DFT results

1. gas-phase reaction Al(CH3CH(CH2)CH3)2(N(CH3)2) → Al(CH3CH(CH2)CH2)(CH3CH(CH2)CH3) + HN(CH3)2: ωB97M-V//PBE0-D3(BJ) (remark: not checked against measurements) enthalpy change for the reaction at 298 K 189.6 kJ/mol
2. an O vacancy near the interface of amorphous ZrO2 on amorphous Al2O3, 0.1 Å into the amorphous Al2O3 from interface 1, at a site bonded to 1 Al + 2 Zr: hybrid DFT (HSE06) (remark: one site in one model; shallow levels aren't counted; the defect moves or rebonds away from this site; a lower structure may be missing) lowest-formation-energy charge state with the Fermi level at the valence band edge of amorphous ZrO2 2 e, thermodynamically stable charge state for E_F at the a-ZrO2 CBM -1 e
3. amorphous In-Ga-Zn oxide (In:Ga:Zn = 10:1:1), O atom (bonded to 3 In; 3.26 Å from the defect) at interstitial H (charge +1; as a hydroxyl; nearest metals Ga at 2.4 Å, In at 2.6 Å, In at 2.9 Å, In at 3.1 Å and In at 3.3 Å): DFT (r2SCAN) (remark: such values missed their lab check; a learned potential made the glass; includes a lasting rearrangement of the glass) oxygen-17 quadrupolar coupling C_Q 4.34 MHz, quadrupolar asymmetry parameter η_Q 0.70
4. amorphous SiO2 with 4.1 OH/nm², reaction pyrrole → NC4H4* + H* (by N-H scission, opening one of the surface's Si-O bonds), 1.45 nm² supercell: optB88-vdW//r2SCAN+rVV10 (remark: r2SCAN+rVV10 missed its lab check on barriers; one patch of a glass that a learned potential made; the slab has a lower form) E_TS relative to the separated reactants 1.21 eV
5. Al(acac)Cl2 adsorbed on Al-terminated θ-CuAl2(001), acac: acetylacetonate: rev-vdW-DF2 (remark: an adsorbate has partly split) shortest bond between an Al atom of the adsorbate and an Al atom of the surface 2.69 Å, minimum adsorbate–surface O–Al distance 1.86 Å, minimum adsorbate–surface C–Al distance 2.17 Å, minimum adsorbate–surface Cl–Al distance 2.24 Å, maximum C-C bond length within the adsorbate 1.52 Å, maximum Al–O bond distance in the adsorbate 1.90 Å
6. Cu substituting for Al at the metastable form of the coincidence interface of RuAl(110) with O-terminated α-quartz SiO2(0001), most favorable segregation site, 1 solute per 1.26 nm², supercell with 10:6 surface cells, rotation angle 0°, in-plane strains in SiO2 of 1.1% and -1%: DFT (r2SCAN) (remark: an idealized interface, with no sites tried inside the SiO2; the partner has distorted; the clean interface may be only metastable; may not be fully relaxed; the host has moments that may be an artifact; the interface was relaxed in a higher electronic state) distance from the Cu solute to the nearest O atom 2.01 Å, distance from the Cu solute to the nearest Al atom 2.48 Å, distance from the Cu solute to the nearest Ru atom 2.50 Å, on-site moment of the Cu solute by Hirshfeld population analysis 0.00 Bohr magnetons, volume of the Voronoi polyhedron around the Cu solute 16.7 Å^3
7. monoclinic HfO2 [P21/c], interstitial H next to interstitial N, net spin 1 μB at charge +1 and 0 μB at charge 0, in a metastable form at charge +1: DD-r2SCAN (remark: one charge is never the lowest (negative U); the host also self-traps holes; from an extrapolated curve; such barriers missed their lab check, and real ones can be far lower) classical activation energy for hole capture at charge 0, from the CC diagram 0.04 eV
8. H2S adsorbed on fluorinated anatase TiO2(001), with 4.7 terminal F per nm², undissociated, 0.78 molecules/nm²: ωB97M-V//r2SCAN+rVV10 (remark: not checked against measurements; the real surface's reconstruction is left out) adsorbate binding energy E_b (more negative = stronger binding) -0.57 eV
9. gas-phase reaction HfCp(OtBu)3 → HfCp(OtBu)2 + OtBu: ωB97M-V//PBE0-D3(BJ) (remark: not checked against measurements) BDE_298 478.3 kJ/mol, reaction Gibbs free energy at 298 K and 1 bar 419 kJ/mol, reaction Gibbs free energy at 500 K and 1 bar 377 kJ/mol, reaction Gibbs free energy at 700 K and 1 bar 334 kJ/mol
10. amorphous Si2N2O, reaction Si-O + HCl → Si-Cl + H-O of one molecule with one Si-O bond, at one 1.6 Å bond picked as typical, with the attacked Si bonded to 3 O and 1 N, and the leaving O to 2 Si at an angle of 145° to the bond: r2SCAN on r2SCAN+rVV10 geometries (remark: barely checked against measurements; a learned potential made the glass; other bonds change too; probably about 0.2 eV too low, to judge by coupled cluster on molecules; the attacked bond doesn't fully break) relative TS energy ΔE_TS (w.r.t. the gas-phase reactant and guest-free glass) 3.61 eV, reaction barrier measured from the molecule's most stable state beside the bond 1.24 eV
11. bare Cu(111), reaction [C6H6N]* + TaCl5 → Cl* + [C6H6N]TaCl4 at a full inhibitor layer of aniline (bound by aniline → C6H6N* + ½ H2; 5.4 per nm²), less one molecule per cell,, 1.48 nm² cell: optB88-vdW//r2SCAN+rVV10 (remark: not checked against measurements; a higher saddle may lie on the way; a lower path may exist; an unconfirmed saddle) E_TS relative to the separated reactants 1.83 eV, transition-state energy relative to the adsorbed state 2.46 eV
12. SiHI3(ads) on the mixed Si–Ti termination of C54-TiSi2(131) (unit cell edges a < b < c): RPBE//rev-vdW-DF2 (remark: the same calculation in rev-vdW-DF2 missed its lab check on binding energies; an adsorbate has partly split; some starts fell apart, so it may be short-lived) harmonic Gibbs free energy of adsorption at 10 Pa and 200 °C 0.38 eV, harmonic Gibbs free energy of adsorption at 10 Pa and 300 °C 0.63 eV, harmonic Gibbs free energy of adsorption at 10 Pa and 400 °C 0.89 eV
13. rock-salt TiC, V_C center: RPBE (remark: not checked against measurements) trace of the relaxation volume tensor 0.9 Å^3, strain derivative of the formation energy under tensile biaxial strain in the (001) plane -19 meV/%, strain derivative of the defect formation energy under uniaxial tension along [100] -8 meV/%
14. wurtzite AlN alloyed with Ca and Zr at 25% and 25% of the cation sites, respectively, relaxed lattice parameters and positions (zero stress), one Al24Ca12Zr12N48 SQS, no configurational averaging: hybrid DFT (HSE06) (remark: this method missed its lab check) calculated band gap (counting any defect levels) 2.6 eV
15. amorphous oxide with a metal composition of In:Ga:Zn = 2:1:2, In atom (with a share of the trapped electrons; neighbours O at 2.16, 2.24, 2.24, 2.29 and 2.43 Å; nearest metal Zn at 2.66 Å; 2.57 Å from the defect) at interstitial H (charge -1; as a hydroxyl; nearest metals Zn at 2.5 Å, In at 2.6 Å, Ga at 2.6 Å, Zn at 2.6 Å and Zn at 2.7 Å): DFT (r2SCAN) (remark: such values missed their lab check, which had only other elements; a learned potential made the glass; it may ionize in a larger cell; metals trap two of the electrons, and in HSE06 such forms are almost never as stable as charge +1; the sign means little, as η is near 1) indium-115 quadrupolar coupling C_Q -251 MHz, quadrupolar asymmetry parameter η_Q 0.94
16. a single Ru adatom at an A step (with a square microfacet), with Sb in every third site of its edge, of Ru(0001): transition-state theory on PBEsol (remark: the same calculation in r2SCAN+rVV10 missed its lab check on barriers; the adatom is metastable, as it's lower once it enters or rearranges the surface; functionals disagree on its spin; the added element's arrangement is assumed) hopping rate per path for step descent at 25 °C 6.5e-06 s⁻¹, hopping rate per path for step descent at 100 °C 0.025 s⁻¹, hopping rate per path for step descent at 250 °C 300 s⁻¹, hopping rate per path for step descent at 400 °C 55000 s⁻¹
17. V_O + 2 H near the a-HfO2/a-In2O3 interface, at a depth of 0.6 Å in amorphous In2O3 from interface 1: DFT (r2SCAN) (remark: one site in one model; a metastable level in HSE06; the glass itself may hold the carrier; the passivant doesn't stay bonded at the defect; the same calculation in HSE06 missed its lab check) trap energy E_T − E_V for the +3/+2 transition, with respect to the a-In2O3 valence band 0.53 eV
18. reaction Pt(CH3)2(cod)(g) + 1/3 Si3H8(g) → PtSi(s) + 5 C2H2(g) + 16/3 H2(g), cod: 1,5-cyclooctadiene: ωB97M-V with measured sublimation enthalpies and rev-vdW-DF2's formation energy of the solid (remark: this method missed its lab check) reaction enthalpy at 298 K 9.11 eV
19. 2H-WS2 [P63/mmc], interstitial Zn: DD-RSH-CAM (remark: a lower state may be missing; this method missed its lab check on levels) 0–0 transition energy for hole capture starting from charge state 0 0.93 eV, relaxation energy E_rel (hole capture, initial charge 0) 0.02 eV, PL band maximum ħω_max for radiative capture of a VBM hole in charge state 0 0.91 eV, emission linewidth at room temperature for hole capture by the 0 charge state 0.08 eV
20. otherwise H-covered diamond(001)-2×1, reaction CH3* → CH2* + H* (decomposition of an adsorbed fragment; the group's H moves to a surface C atom that is bonded to its site) at the two atoms of one dimer (C-CH3 and bare C), 1.01 nm² surface cell: transition-state theory on HSE06-D3(BJ)//r2SCAN+rVV10 (remark: r2SCAN+rVV10 missed its lab check on barriers) common logarithm of the reaction rate constant over the barrier (s⁻¹) at T = 700 °C 5.0, common logarithm of the reaction rate constant over the barrier (s⁻¹) at T = 900 °C 6.3, common logarithm of the reaction rate constant over the barrier (s⁻¹) at T = 1100 °C 7.3
21. hydroxylated m-ZrO2(-111) with 4.5 × 10¹⁴ bridging OH/cm², reaction OH* + BuSH → SBu* + H2O (BuSH = butanethiol), lateral cell area 1.33 nm², under 10 Pa of gas: transition-state theory on ωB97M-V//r2SCAN+rVV10 (remark: not checked against measurements) −k_B d ln k_des/d(1/T) of the gaseous product at 250 °C 1.01 eV, decadic logarithm of the rate constant for release of the gaseous product from the surface in s⁻¹ at 250 °C 6.7
22. amorphous InGaZnO4 of low density (5.53 g/cm³), O atom (bonded to 1 In, 2 Ga and 1 Zn; 3.99 Å from the defect) at interstitial H (charge +1; as a hydroxyl; nearest metals Zn at 2.4 Å, Zn at 2.4 Å, Zn at 2.4 Å, Ga at 2.4 Å and In at 2.7 Å): LAK on r2SCAN geometries (remark: such values missed their lab check; a learned potential made the glass) oxygen-17 quadrupolar coupling C_Q -2.22 MHz
23. reaction step from WOF4* and AlH3* to AlH3F* and WOF3* on the W(110) facet: harmonic transition-state theory on optB88-vdW//rev-vdW-DF2 (remark: the same calculation in rev-vdW-DF2 missed its lab check on barriers) log10(k_f/s⁻¹) at 200 °C, per site at unit coverages 7.4, log10(k_f/s⁻¹) at 300 °C, per site at unit coverages 8.2, log10(k_f/s⁻¹) at 400 °C, per site at unit coverages 8.7, base-10 logarithm of the per-site reverse rate constant in s⁻¹ at 300 °C and unit coverages -6.5
24. amorphous Al2O3 with 7.2 OH/nm², full inhibitor layer of octylphosphonic acid (bound by OctPO3H2 → OctPO3H2*), 1.11 nm² slab cell, inhibitor loading 4.5 molecules/nm²: r2SCAN+rVV10 (remark: this method missed its lab check on layers' densities and losses; one patch of a glass that a learned potential made; some protons have moved; the slab has a lower form) average reaction energy per molecule -2.32 eV, reaction energy of re-inserting the least stable molecule into the layer -2.04 eV
25. Hf0.5Zr0.5O2:Ge (6.25 cat%) in the monoclinic P21/c phase, polar-phase (001) in-plane lattice, ε_∥ = 0%, this phase in its lowest-energy epitaxial orientation, single quasirandom Hf15Zr15Ge2O64 supercell: r2SCAN+rVV10 average Born effective charge of Ge 4.44 e, average Born effective charge of Hf 5.15 e, average Born effective charge of Zr 5.25 e, average Born effective charge of O -2.58 e
26. amorphous oxide with a metal composition of In:Ga:Zn = 1:4:1, O atom (neighbours Zn at 1.84 Å (which has 4 O), Ga at 1.92 Å (5 O), Ga at 1.93 Å (5 O); 2.4 Å from the defect) at interstitial H (charge -1; as H on metal; nearest metals Ga at 1.6 Å, Ga at 2.5 Å, In at 2.7 Å, Ga at 2.9 Å and Ga at 3.4 Å): HSE06 ΔSCF on r2SCAN geometries (remark: not checked against measurements; a learned potential made the glass; usually not the lowest form at this charge; without the cell's charged background, about 0.2 eV higher per unit of positive charge) O 1s BE shift vs. mean O BE of the defect-free film -0.77 eV
27. surface reaction RuH2(PF3)3_ads → RuH2(PF3)2_ads + PF3_ads on RuAl(100), Al termination: harmonic transition-state theory on rev-vdW-DF2 (remark: this method missed its lab check on barriers; an adsorbate has partly split) base-10 logarithm of the per-site reverse rate constant in s⁻¹ at 300 °C and unit coverages -12.8
28. the gas-phase dissociative ionization e⁻ + GeMe(SiH3) → Ge(SiH3)⁺ + CH3 + 2 e⁻: PBE0-D3(BJ)//ωB97X-D3(BJ) (remark: not checked against measurements) 0 K thermochemical limit for the reaction 10.16 eV
29. β-Si3N4(0001) with 6.0 OH/nm² and 6.0 NH/nm², (dimethylamino)trimethylsilane adsorbed, 1.50 nm² supercell: HSE06-D3(BJ)//r2SCAN+rVV10 (remark: not checked against measurements; the slab has a lower form) ΔE_ads for the molecularly adsorbed state (negative = stable) -0.99 eV
30. Co(cyclo[CCHCHCHCH])Cp adsorbed on Co(0001): RPBE//rev-vdW-DF2 (remark: the same calculation in rev-vdW-DF2 missed its lab check) E_f [reference phases: Co(s), CH4(g), H2(g)] 13.36 eV
31. free pair of neutral titanium and antimony atoms, lowest-lying state found, unrestricted orbitals: scalar-relativistic LDA (remark: unlike r2SCAN's) excess of α over β electrons at an interatomic distance of 1.5 Å 1, excess of α over β electrons at an interatomic distance of 1.8 Å 1
32. gas-phase dissociation nOctSH → CH3CH2CH2CH2CH2CH2CH2CHSH + H, parent molecule: 1-octanethiol: ωB97M-V//ωB97X-D3(BJ) (remark: not checked against measurements) dissociation energy at 0 K 3.96 eV